DFT results

According to ωB97M-V//ωB97X-D3(BJ), the F⁻ + C₂H₂⁺ ion-pair channel of gas-phase CHF=CH under electron impact (parent molecule: 2-fluorovinyl radical) (remark: not checked against measurements) has a thermochemical threshold energy at 0 K of 9.80 eV.

According to r²SCAN, a Zn atom (bonded to 4 O; 3.83 Å from the defect) at an O vacancy holding one H (charge -1; as H on metal; the missing O was bonded to 2 In and 2 Ga; nearest metals Ga at 1.8 Å, Ga at 2.3 Å, In at 2.5 Å, Zn at 3.4 Å and In at 3.5 Å) in a-InGaZnO₄ cooled at a rate of 270 × 10¹² K/s (remark: not checked against measurements; a learned potential made the glass; the structure isn't a minimum in HSE06; it may ionize in a larger cell; metals trap two of the electrons, and in HSE06 such forms are almost never as stable as charge +1; includes a lasting rearrangement of the glass; without the cell's charged background, about 0.2 eV higher per unit of positive charge; with the core hole its sign may differ) has an initial-state Zn 1s binding-energy shift (relative to its element's mean in the defect-free film) of 0.17 eV and an initial-state Zn 1s binding-energy shift (relative to the same atom without the defect) of 0.02 eV.

According to B2GP-PLYP-D3(BJ)//ωB97X-D3(BJ), the electron-induced heterolytic cleavage MoO₂Br₂ → MoO₂Br⁺ + Br⁻ in the gas phase (remark: not checked against measurements) has a thermochemical threshold energy at 0 K of 9.49 eV.

According to PBEsol, the fcc Cu Σ5(310)[001] symmetric tilt grain boundary with substitutional Pb (1 Pb atom per 0.20 nm² of GB, loaded normal to the GB at 0 K, lateral dimensions fixed, 40-site bicrystal, minimum width 3.6 Å, GB spacing 12 Å, strain relative to the clean bicrystal length, tension positive) has a normal stress (at 18% strain) of 12.9 GPa, a normal stress (at 18.75% strain) of 11.5 GPa and a normal stress (at 19.5% strain) of 11.5 GPa.

According to rev-vdW-DF2 with HSE06 band edges, Si_Al in Al₇ScN₈ in Cm (at the 4b lattice site of an ordered alloy, with 4 nitrogen neighbours averaging 1.89 Å from the site, atoms exchanged with the pure elemental phases) (remark: not checked against measurements) has a formation energy with Fermi level in mid gap of 0.46 eV and a most stable charge with Fermi level in mid gap of 1 e.

According to PBE0-D3(BJ)//ωB97X-D3(BJ), the gas-phase dissociative ionization e⁻ + Al(nPr)Cl2 → AlCl2⁺ + nPr + 2 e⁻ (remark: not checked against measurements) has a thermochemical threshold energy at 0 K of 11.16 eV.

According to PBEsol on HSE06 geometries, the Hᵢ-V_Ga associate in GaN (charge -1, spin 1/2, about C1 symmetry, nucleus: Ga with 4 N at 1.94 to 1.95 Å, 4.74 Å from the atom with the most spin) (remark: rough, as it's sensitive to the k-mesh; the isotropic part lacks core polarization) has an isotropic ⁶⁹Ga hyperfine coupling a of 5.77 MHz and an axial ⁶⁹Ga hyperfine coupling b (A∥ = a + 2b) of 1.67 MHz.

According to r²SCAN, Mn at the Σ9 (114)[1-10] symmetric tilt grain boundary in fcc Ir (one solute atom per 1.25 nm²) (remark: not checked against measurements; the parted cell's thin grains changed as it relaxed) has a free-surface segregation energy from a substitutional site in bulk Ir (negative if bound) (solute left where the cleavage finds it) of -0.21 eV.

According to HSE06 (relaxed in HSE06), F_O in amorphous In-Ga-Zn-O (In:Ga:Zn = 5:1:6) (O site originally coordinated by Ga (1.82 Å) and two In (2.15 and 2.16 Å)) (remark: a learned potential made the glass; not checked against measurements; one site in one model; may include the glass's own relaxation) has a transition level below conduction band (+1/-1) of -1.37 eV.

According to transition-state theory with Eckart tunneling on ωB97M-V//ωB97X-D3(BJ), the protolytic elimination of HI from TaI₅ + CH₃OH to form Ta(CH₃O)I₄ in the gas phase (remark: this method missed its lab check on rates) has a log10 of the rate constant in cm³ molecule⁻¹ s⁻¹ (100 °C, high-pressure limit) of -13.5, a log10 of the rate constant in cm³ molecule⁻¹ s⁻¹ (200 °C, high-pressure limit) of -13.6, a log10 of the rate constant in cm³ molecule⁻¹ s⁻¹ (300 °C, high-pressure limit) of -13.7 and a log10 of the rate constant in cm³ molecule⁻¹ s⁻¹ (400 °C, high-pressure limit) of -13.7.

According to r2SCAN with semicore states, a Ga atom (bonded to 4 O at 1.83 to 1.87 Å) (the higher in coupling of 2 such) in amorphous Ga-Zn oxide (Ga:Zn = 1:1) (defect-free, quenched sample 1) (remark: such values missed their lab check; a learned potential made the glass) has a quadrupole coupling C_Q of ⁷¹Ga of 6.2 MHz.

At the r2SCAN+rVV10 level, the band of the Si-H stretch of SiH bonded to Ge and two Si (one mode per cell) at the reacting site after the step GeH4(g) → GeH3* + H* (at the two atoms of one dimer (bare Si and bare Si)) on clean Si0.75Ge0.25(001)-2×1 (computational cell 2.4 nm² in area) (remark: the product may have lower forms) shows a mean length of the stretching bonds of 1.493 Å and a Cartesian force constant between the bond's two atoms (along the bond) of 16.1 eV/Å².

According to PBEsol on rescaled r2SCAN geometries, Mo₃Si in Pm3̄n (remark: not checked against measurements) has a bulk ballistic conductance per area at 300 K (along [111]) of 0.772 ×10¹⁵ S/m².

At the RPBE//rev-vdW-DF2 level, the elementary step CH₂NH* + * → CH₂* + NH* on Ru(101̄1) (remark: not checked against measurements) shows a reaction energy (each species adsorbed separately) of -0.70 eV.

According to r2SCAN+rVV10, a free-standing (001) film of 5 cation layers cut from tetragonal (P42/nmc) HfO2 (indexed on a 3.6 × 3.6 × 5.2 Å cell, bare) (remark: not checked against measurements; it may have no barrier to the lower form; only metastable) has a mean bond length in cation layer 1 (counted from the surface, mean of both faces) of 2.041 Å, a mean bond length in cation layer 2 (counted from the surface, mean of both faces) of 2.101 Å and a mean bond length in cation layer 3 (counted from the surface, mean of both faces) of 2.116 Å.

According to B2GP-PLYP-D3(BJ)//ωB97X-D3(BJ), the gas-phase dissociative electron attachment e⁻ + SiH3(OSiMe3) → SiH2(OSiMe3)⁻ + H (remark: not checked against measurements) has a thermochemical threshold energy at 0 K of 2.67 eV.

According to HSE06, a Ga dangling bond (backed by two As and one O) with Mg in place of the Ga near the interface of Al2O3 on Ga-terminated GaAs(001) (distance into GaAs from interface 1: 0.7 Å (upper cation-terminated (001) face of GaAs, Al₂O₃ overlayer)) (remark: one site in one model; a metastable level; the defect moves or rebonds away from this site; this method missed its lab check) has a transition level above valence band of GaAs (+2/+1) of 0.36 eV.

According to HSE06, the P vacancy in zinc-blende AlP in F4̄3m (in the q = +1 charge state) (remark: a lower structure may have been missed; this charge state may not be the stable one) has a distance from the vacant site to Al (the 4 nearest Al) of 2.34 Å.

At the r2SCAN-D4//PBE0-D3(BJ) level, the gas-phase reaction Fe(chd)(CO)3 → Fe(CO)3 + chd (chd: 1,3-cyclohexadiene) (remark: not checked against measurements) shows a bond dissociation enthalpy at 298 K of 265.9 kJ/mol.

According to LAK on r2SCAN geometries, a Ga atom (bonded to 4 O at 1.82 to 1.94 Å) in Ga₂O₃ with an amorphous structure (defect-free, melt-quenched sample 1) (remark: such values missed their lab check; a learned potential made the glass) has a quadrupole coupling C_Q of ⁷¹Ga of 16.3 MHz.

According to r²SCAN, Al on Si's site next to interstitial O in diamond cubic Si in Fd-3m (charge -1, C1 but nearly Cs symmetry) has a bond length O-Si (at the defect, 64-site cell, one k-point) of 1.597 Å, a bond length Al-O (at the defect, 64-site cell, one k-point) of 1.700 Å and a net spin moment of 0 μB.

According to RPBE on rescaled r2SCAN geometries, an unsupported nanowire of diameter 0.48 nm with its axis along [101̄0], made of Os in P6₃/mmc (6-atom repeat unit) (remark: not checked against measurements) has an excess energy over the bulk crystal (0 K) of 2.601 eV/atom and an excess energy per nominal surface area (0 K) of 3.47 J/m².

According to r²SCAN, an O atom (bonded to 1 In, 1 Ga and 2 Zn; 3.58 Å from the defect) at interstitial H (charge -1; as a hydroxyl; nearest metals Zn at 2.3 Å, Zn at 2.4 Å, Ga at 2.4 Å, Zn at 2.7 Å and Zn at 2.9 Å) in non-crystalline In–Ga–Zn oxide with [In]:[Ga]:[Zn] = 1:3:6 (remark: such values missed their lab check; a learned potential made the glass; metals trap two of the electrons, and in HSE06 such forms are almost never as stable as charge +1) has a quadrupole coupling C_Q of ¹⁷O of -1.12 MHz and a field-gradient asymmetry η of 0.73.

At the scalar-relativistic r2SCAN level, a pair of neutral B and K atoms in vacuum (lowest-energy electronic solution found, vs. two non-interacting atoms) (remark: not checked against measurements) shows an interaction energy (2.2 Å apart) of -0.645 eV.

At the ωB97X-D3(BJ) level, gaseous ZnCl2(py)⁺ (doublet, cation of: dichloro(pyridine)zinc) shows a Hirshfeld charge on the Zn atom of 0.59 e, a Hirshfeld charge on each Cl atom of -0.04 e, a Hirshfeld charge on the pyridine ligand of 0.48 e, a Hirshfeld spin population on the Zn atom of 0.01, a Hirshfeld spin population on each Cl atom of 0.50 and a Hirshfeld spin population on the pyridine ligand of 0.00.

According to r²SCAN, an In atom (neighbours O at 2.11, 2.14, 2.19, 2.20, 2.21 and 2.38 Å; nearest metal Zn at 2.97 Å; 5.03 Å from the defect) at an O vacancy (charge +1; the missing O was bonded to 2 In and 2 Ga; nearest metals In at 2.1 Å, Ga at 2.3 Å, In at 2.3 Å, Ga at 2.4 Å and In at 3.0 Å) in non-crystalline In–Ga–Zn oxide with [In]:[Ga]:[Zn] = 3:2:1 (remark: not checked against measurements; a learned potential made the glass; it may ionize in a larger cell; this method's Ga and In couplings were 30 to 70% too small in two measured radicals; the isotropic part lacks core polarization; this form is never the stable one in HSE06) has an isotropic ¹¹⁵In hyperfine coupling of 227 MHz, a principal ¹¹⁵In hyperfine value (smallest in size) of 226 MHz, a principal ¹¹⁵In hyperfine value (middle in size) of 227 MHz and a principal ¹¹⁵In hyperfine value (largest in size) of 229 MHz.

According to scalar-relativistic r2SCAN, a pair of neutral O and Na atoms in vacuum (lowest-energy electronic solution found, vs. two non-interacting atoms) (remark: not checked against measurements) has an interaction energy (0.07 Å apart) of 11402.8 eV, an interaction energy (0.1 Å apart) of 6768.4 eV, an interaction energy (0.125 Å apart) of 4747.0 eV, an interaction energy (0.15 Å apart) of 3497.9 eV, an interaction energy (0.2 Å apart) of 2115.2 eV and an interaction energy (0.25 Å apart) of 1388.4 eV.

According to transition-state theory on ωB97M-V//r2SCAN+rVV10, the reaction O-H* + Mo(cht)(CO)3 → O-Mo(CO)3(cht·H)* (Mo(cht)(CO)3 = tricarbonyl(cycloheptatriene)molybdenum) at a full inhibitor layer of (dimethylamino)trimethylsilane (bound by SiMe3(NMe2) + H* → SiC3H9* + C2H7N; 2.8 per nm²) on amorphous SiO₂ with 4.1×10¹⁴ OH/cm² (1.45 nm² supercell, gas pressure 10 Pa) (remark: not checked against measurements; an upper limit; from a constrained structure, not a true saddle; one patch of a glass that a learned potential made; the final products' energy is unknown; the slab has a lower form; the true top may be higher; with estimated vibrations) has a log10 of the net rate per site in s⁻¹, ignoring competing reactions (150 °C) of -23.0, a log10 of the net rate per site in s⁻¹, ignoring competing reactions (250 °C) of -18.9 and a log10 of the net rate per site in s⁻¹, ignoring competing reactions (350 °C) of -16.1.

At the optB88-vdW//rev-vdW-DF2 level, beta1-ZnNi in P4/mmm (remark: not checked against measurements) shows an energy of formation of -0.26 eV per atom.

At the PBE0-D3(BJ)//ωB97X-D3(BJ) level, gaseous Sn(OtBu)2 (name: bis(tert-butoxo)tin) (remark: not checked against measurements) shows a vertical ionization energy of 8.52 eV, an adiabatic ionization energy of 8.26 eV, a vertical electron affinity of 0.42 eV, an adiabatic electron affinity of 0.73 eV and an anion vertical detachment energy of 1.00 eV.

At the r2SCAN on r2SCAN+rVV10 geometries level, a surface Ti atom (bonded to 5 N, and to N of the adsorbate; level with the adsorbate-free surface's top heavy atom; one of 2 alike) beside the adsorbed product of the step SiMe2(NMe2)2 → SiMe2(NMe2)* + NMe2* on bare TiN(100) (coverage 0.86 per nm²) (remark: the product may have lower forms) shows a Bader charge of Ti (ground state) of 1.89 e, a Bader charge of Ti (with the core hole, counting its charge) of 1.51 e and a range of the initial-state Ti 2p3/2 shifts over the like atoms (highest less lowest) of 0.11 eV.

According to HSE06, interstitial O in amorphous In-Zn oxide (In:Zn = 1:3) (at a site where it rests at charge 0 as a peroxide ion, with O bonded to Zn at 1.94 Å, Zn at 2.08 Å, Zn at 2.15 Å, and O bonded to Zn at 1.99 Å, Zn at 2.14 Å, Zn at 2.29 Å) (remark: a learned potential made the glass; not checked against measurements, and a related check on crystals missed; a single hole may be bound too weakly; one site in one model; includes a lasting rearrangement of the glass; a lower form of another sort isn't counted) has a transition level below conduction band (0/-1) of -0.25 eV, a transition level below conduction band (-1/-2) of 1.28 eV, a transition level above valence band (0/-1) of 2.32 eV and a transition level above valence band (-1/-2) of 0.78 eV.